Ir migration by the vacancy mechanism in MoP (P-6m2) (on Mo's site, paired with a vacancy of Mo) was studied in r²SCAN (remark: a structure wasn't relaxed in its final electronic state), where its Bader charge on Ir at the saddle point equals -0.26 e, its magnetic moment of Ir at the transition state equals 0.01 Bohr magnetons, its relaxation volume at the saddle point equals 4.1 Å3, its d_min(Ir-P) at the TS equals 2.45 Å and its d_min(Ir-Mo) at the TS equals 3.16 Å.
Within r²SCAN, an interstitial Ir atom in phosphosilicate glass with P/Si ratio 1/8 (total charge 0, sample mean over the set of cells) (remark: the glass is a bond-switching model) is found to have a Bader charge on the iridium (Ir) atom before migration of 0.10 e, a net spin moment at the start of migration of 1 Bohr magnetons, a NN distance of Ir (initial state, IS, of the migration path) of 1.95 Å and a lattice strain energy of the amorphous network before the migration jump of 5.06 eV.
A surface Ir atom (bonded to 9 Ir, and to N of the adsorbate; 0.1 Å above the adsorbate-free surface's top heavy atom) beside intact adsorbed MeNH2 on adsorbate-free Ir(111) (0.98 nm⁻² coverage) was studied in r2SCAN on r2SCAN+rVV10 geometries, where its atoms-in-molecules (AIM) charge on Ir in the ground state equals 0.12 e and its Bader charge on core-ionised Ir, counting the hole's positive charge equals -0.04 e.
Within r²SCAN, an Ir atom inserted into amorphous HfAl2O5 (total cell charge 0, mean over cells of the lowest-energy site) (remark: a learned potential made the glass) is found to have a net Bader charge of Ir of -0.12 e and a M_tot of 1 Bohr magnetons.
an Ir atom inserted into amorphous MgSiO3 (total cell charge +3, mean over cells of the lowest-energy site) was studied in r²SCAN (remark: a learned potential made the glass), where its net Bader charge of Ir equals 1.43 e and its M_tot equals 0.0 Bohr magnetons.